Simulation summary

With ωB97M-V/SMD//B3LYP-D4, we obtain for the intermediate in the aqueous cleavage of the Si-O bond of Si(OH)3-OSi(OH)2F (a cluster model of SiO2) by HF2⁻ (3 further explicit waters, etchant at 1 mol/L, associative path; at this point: adduct) a Si(central)–O(leaving) Wiberg index of 0.55, an intrinsic atomic orbital (IAO) charge on the Si center of 1.92 e, a charge of the departing O atom in the intrinsic atomic orbital basis of -1.04 e and a Wiberg bond index (WBI) for the new Si-F bond of 0.46. Calculations on the third intermediate in the aqueous cleavage of the Si-O bond of Si(OH)F2-OSiH3 (a cluster model of SiO2) by acid hydrolysis with H3O⁺ (6 further explicit waters, etchant at 1 mol/L, associative path; at this point: adduct) with ωB97M-V/SMD//B3LYP-D4 yield a Si(central)–O(leaving) Wiberg index of 0.36, an intrinsic atomic orbital (IAO) charge on the Si center of 1.98 e and a charge of the departing O atom in the intrinsic atomic orbital basis of -0.85 e. Calculations on the third transition state in the aqueous cleavage of the Si-O bond of Si(CH2OH)(OH)2-OSiH3 (a cluster model of a low-k film or a silane's monolayer) by H3PO4 (3 further explicit waters, etchant at 1 mol/L, associative path; at this point: Si-O breaks) with ωB97M-V/SMD//B3LYP-D4 yield a Si(central)–O(leaving) Wiberg index of 0.19, an intrinsic atomic orbital (IAO) charge on the Si center of 1.77 e and a charge of the departing O atom in the intrinsic atomic orbital basis of -0.87 e. With ωB97M-V/SMD//B3LYP-D4, we obtain for the fourth transition state in the aqueous cleavage of the Si-O bond of Si(NH2)(OH)2-OSiH3 (a cluster model of silicon oxynitride) by H3PO4 with H3O⁺ (3 further explicit waters, etchant at 1 mol/L, its parts already together, associative path; at this point: Si-O breaks and H transfer) a Si(central)–O(leaving) Wiberg index of 0.69, an intrinsic atomic orbital (IAO) charge on the Si center of 1.86 e and a charge of the departing O atom in the intrinsic atomic orbital basis of -1.02 e. With ωB97M-V/SMD//B3LYP-D4, we obtain for the third transition state in the aqueous cleavage of the Si-O bond of Si(OH)F2-OH by HF2⁻ with NH4⁺ (3 further explicit waters, etchant at 1 mol/L, its parts already together, associative path; at this point: Si-O breaks) a Si(central)–O(leaving) Wiberg index of 0.09, an intrinsic atomic orbital (IAO) charge on the Si center of 2.09 e and a charge of the departing O atom in the intrinsic atomic orbital basis of -0.82 e. Calculations on the first intermediate in the cleavage of the Si–O bond of the SiO₂ cluster model SiF₃-OSi(OH)₃ by OH⁻ in water (1 further explicit water, etchant at 1 mol/L, associative path; at this point: adduct) with ωB97M-V/SMD//B3LYP-D4 yield a Si(central)–O(leaving) Wiberg index of 0.67, an intrinsic atomic orbital (IAO) charge on the Si center of 2.00 e and a charge of the departing O atom in the intrinsic atomic orbital basis of -1.03 e. Calculations on the second transition state in the aqueous cleavage of the Si-O bond of Si(OSiH3)2(OH)-OH (a cluster model of SiO2) by two HF (3 further explicit waters, etchant at 1 mol/L, its parts already together, associative path; at this point: H transfer) with ωB97M-V/SMD//B3LYP-D4 yield a Si(central)–O(leaving) Wiberg index of 0.49, an intrinsic atomic orbital (IAO) charge on the Si center of 1.92 e and a charge of the departing O atom in the intrinsic atomic orbital basis of -0.79 e. Calculations on the transition state in the aqueous cleavage of the Si-O bond of Si(CH2CH2CF3)(CH3)2-OSiH3 (a cluster model of a silylated oxide or low-k film) by HF with H3O⁺ (3 further explicit waters, etchant at 1 mol/L, its parts already together, direct path with no adduct; at this point: Si-F forms, Si-O breaks and 3 H transfers) with ωB97M-V/SMD//B3LYP-D4 yield a Si(central)–O(leaving) Wiberg index of 0.43, an intrinsic atomic orbital (IAO) charge on the Si center of 1.52 e, a charge of the departing O atom in the intrinsic atomic orbital basis of -0.85 e and a WBI of the forming Si–F bond of 0.20. With ωB97M-V/SMD//B3LYP-D4, we obtain for the second transition state in the aqueous cleavage of the Si-O bond of Si(OH)3-OB(OH)3⁻ (a cluster model of borosilicate glass) by H3PO4 with H3O⁺ (3 further explicit waters, etchant at 1 mol/L, its parts already together, associative path; at this point: H transfer) a Si(central)–O(leaving) Wiberg index of 0.59, an intrinsic atomic orbital (IAO) charge on the Si center of 1.88 e and a charge of the departing O atom in the intrinsic atomic orbital basis of -0.80 e. Calculations on the second transition state in the aqueous cleavage of the Si-O bond of Si(OH)2-O in the ring Si(OH)2O(SiH2O) (a cluster model of strained SiO2) by two HF (3 further explicit waters, etchant at 1 mol/L, its parts already together, associative path; at this point: Si-O breaks and 3 H transfers) with ωB97M-V/SMD//B3LYP-D4 yield a Si(central)–O(leaving) Wiberg index of 0.37, an intrinsic atomic orbital (IAO) charge on the Si center of 1.93 e and a charge of the departing O atom in the intrinsic atomic orbital basis of -0.95 e. With ωB97M-V/SMD//B3LYP-D4, we obtain for TS2 for aqueous Si–O hydrolysis of Si(OSiH₃)F₂-OSiH₃ (SiO₂ cluster model) by H2O (2 further explicit waters, in pure water, associative path; at this point: H transfer) a Si(central)–O(leaving) Wiberg index of 0.62, an intrinsic atomic orbital (IAO) charge on the Si center of 1.98 e and a charge of the departing O atom in the intrinsic atomic orbital basis of -1.03 e. With ωB97M-V/SMD//B3LYP-D4, we obtain for the first transition state in the aqueous cleavage of the Si-O bond of Si(C(CH3)3)(CH3)2-OSiH3 (a cluster model of a silylated oxide or low-k film) by F⁻ (3 further explicit waters, etchant at 1 mol/L, associative path; at this point: Si-F forms) a Si(central)–O(leaving) Wiberg index of 0.56, an intrinsic atomic orbital (IAO) charge on the Si center of 1.50 e, a charge of the departing O atom in the intrinsic atomic orbital basis of -1.00 e and a WBI of the forming Si–F bond of 0.18. Calculations on the first transition state in the aqueous cleavage of the Si-O bond of Si(OSiH3)(CH3)2-OSiH3 (a cluster model of a low-k organosilicate) by H2F3⁻ (3 further explicit waters, etchant at 1 mol/L, associative path; at this point: Si-F forms and 2 H transfers) with ωB97M-V/SMD//B3LYP-D4 yield a Si(central)–O(leaving) Wiberg index of 0.51, an intrinsic atomic orbital (IAO) charge on the Si center of 1.68 e, a charge of the departing O atom in the intrinsic atomic orbital basis of -0.94 e and a WBI of the forming Si–F bond of 0.21. With ωB97M-V/SMD//B3LYP-D4, we obtain for the second transition state in the aqueous cleavage of the Si-O bond of SiF3-OZr(OH)3 (a cluster model of a silicate of Zr) by H3PO4 (3 further explicit waters, etchant at 1 mol/L, associative path; at this point: 2 H transfers) a Si(central)–O(leaving) Wiberg index of 0.67, an intrinsic atomic orbital (IAO) charge on the Si center of 2.00 e and a charge of the departing O atom in the intrinsic atomic orbital basis of -0.92 e. With ωB97M-V/SMD//B3LYP-D4, we obtain for the aqueous-phase TS2 for H₃O⁺ acid hydrolysis of the Si-O bond in the SiO₂ model cluster Si(OSiH₃)(OH)₂-OSiH₃ (1 further explicit water, etchant at 1 mol/L, associative path; at this point: Si-O breaks and H transfer) a Si(central)–O(leaving) Wiberg index of 0.21, an intrinsic atomic orbital (IAO) charge on the Si center of 1.93 e and a charge of the departing O atom in the intrinsic atomic orbital basis of -0.84 e. With ωB97M-V/SMD//B3LYP-D4, we obtain for the fourth transition state in the aqueous cleavage of the Si-O bond of Si(NH2)2(OH)-OSiH3 (a cluster model of silicon oxynitride) by HO2⁻ (keeping its O-O bond) (3 further explicit waters, etchant at 1 mol/L, associative path; at this point: Si-O breaks) a Si(central)–O(leaving) Wiberg index of 0.15, an intrinsic atomic orbital (IAO) charge on the Si center of 1.77 e and a charge of the departing O atom in the intrinsic atomic orbital basis of -1.07 e. With ωB97M-V/SMD//B3LYP-D4, we obtain for the first transition state in the aqueous cleavage of the Si-O bond of Si(OH)2F-OSiH3 (a cluster model of SiO2) by H3PO4 (2 further explicit waters, etchant at 1 mol/L, associative path; at this point: Si-O forms) a Si(central)–O(leaving) Wiberg index of 0.74, an intrinsic atomic orbital (IAO) charge on the Si center of 1.98 e, a charge of the departing O atom in the intrinsic atomic orbital basis of -1.01 e and a WBI of the forming Si–O bond of 0.19. With ωB97M-V/SMD//B3LYP-D4, we obtain for the third transition state in the aqueous cleavage of the Si-O bond of Si(OH)2F-OSi(OH)3 (a cluster model of SiO2) by acid hydrolysis with H3O⁺ (4 further explicit waters, etchant at 1 mol/L, associative path; at this point: H transfer) a Si(central)–O(leaving) Wiberg index of 0.41, an intrinsic atomic orbital (IAO) charge on the Si center of 1.93 e and a charge of the departing O atom in the intrinsic atomic orbital basis of -0.93 e. Calculations on the second transition state in the aqueous cleavage of the Si-O bond of SiH(SiH3)2-OH (a cluster model of silicon) by water (3 further explicit waters, in pure water, associative path; at this point: H transfer) with ωB97M-V/SMD//B3LYP-D4 yield a Si(central)–O(leaving) Wiberg index of 0.54, an intrinsic atomic orbital (IAO) charge on the Si center of 0.78 e and a charge of the departing O atom in the intrinsic atomic orbital basis of -0.74 e. With ωB97M-V/SMD//B3LYP-D4, we obtain for the fourth transition state in the aqueous cleavage of the Si-O bond of Si(NH2)(OH)2-OSiH3 (a cluster model of silicon oxynitride) by H2F3⁻ (3 further explicit waters, etchant at 1 mol/L, associative path; at this point: Si-O breaks) a Si(central)–O(leaving) Wiberg index of 0.17, an intrinsic atomic orbital (IAO) charge on the Si center of 1.92 e and a charge of the departing O atom in the intrinsic atomic orbital basis of -0.89 e. With ωB97M-V/SMD//B3LYP-D4, we obtain for the SiO₂ model cluster Si(OH)₂F-OSi(OH)₃ at the second intermediate of its silicon–oxygen bond cleavage by H₃PO₄ in aqueous medium (no further explicit waters, etchant at 1 mol/L, associative path; at this point: adduct) a Si(central)–O(leaving) Wiberg index of 0.29, an intrinsic atomic orbital (IAO) charge on the Si center of 1.97 e and a charge of the departing O atom in the intrinsic atomic orbital basis of -0.84 e. Calculations on the second transition state in the aqueous cleavage of the Si-O bond of SiF3-OAl(OH)2(H2O) (a cluster model of a silicate of Al) by water (helped by H3PO4) (3 further explicit waters, etchant at 1 mol/L, associative path; at this point: Si-O forms and H transfer) with ωB97M-V/SMD//B3LYP-D4 yield a Si(central)–O(leaving) Wiberg index of 0.61, an intrinsic atomic orbital (IAO) charge on the Si center of 1.96 e, a charge of the departing O atom in the intrinsic atomic orbital basis of -0.97 e and a WBI of the forming Si–O bond of 0.16. Calculations on the second transition state for Si–O bond cleavage in Si(OH)₂F-OSi(OH)₃ (SiO₂ cluster model) by HF in aqueous solution (2 further explicit waters, etchant at 1 mol/L, associative path; at this point: H transfer) with ωB97M-V/SMD//B3LYP-D4 yield a Si(central)–O(leaving) Wiberg index of 0.44, an intrinsic atomic orbital (IAO) charge on the Si center of 1.97 e and a charge of the departing O atom in the intrinsic atomic orbital basis of -0.93 e. With ωB97M-V/SMD//B3LYP-D4, we obtain for the second transition state in the aqueous cleavage of the Si-O bond of Si(OH)3-OH by acid hydrolysis with H3O⁺ (6 further explicit waters, etchant at 1 mol/L, associative path; at this point: H transfer) a Si(central)–O(leaving) Wiberg index of 0.43, an intrinsic atomic orbital (IAO) charge on the Si center of 1.89 e and a charge of the departing O atom in the intrinsic atomic orbital basis of -0.72 e. Calculations on the third transition state in the aqueous cleavage of the Si-O bond of Si(OSiH3)2F-OSiH3 (a cluster model of SiO2) by water (helped by F⁻) (3 further explicit waters, etchant at 1 mol/L, associative path; at this point: 2 H transfers) with ωB97M-V/SMD//B3LYP-D4 yield a Si(central)–O(leaving) Wiberg index of 0.68, an intrinsic atomic orbital (IAO) charge on the Si center of 1.90 e and a charge of the departing O atom in the intrinsic atomic orbital basis of -1.02 e. Calculations on the third intermediate in the aqueous cleavage of the Si-O bond of SiF3-OTi(OH)3 (a cluster model of a silicate of Ti) by F⁻ (3 further explicit waters, etchant at 1 mol/L, associative path; at this point: adduct) with ωB97M-V/SMD//B3LYP-D4 yield a Si(central)–O(leaving) Wiberg index of 0.51, an intrinsic atomic orbital (IAO) charge on the Si center of 1.95 e and a charge of the departing O atom in the intrinsic atomic orbital basis of -0.74 e. Calculations on the first transition state in the aqueous cleavage of the Si-O bond of Si(OH)3-OSi(CH3)3 (a cluster model of a silylated oxide or low-k film) by water (helped by H3PO4) (3 further explicit waters, etchant at 1 mol/L, associative path; at this point: Si-O forms and H transfer) with ωB97M-V/SMD//B3LYP-D4 yield a Si(central)–O(leaving) Wiberg index of 0.69, an intrinsic atomic orbital (IAO) charge on the Si center of 1.89 e, a charge of the departing O atom in the intrinsic atomic orbital basis of -0.98 e and a WBI of the forming Si–O bond of 0.21.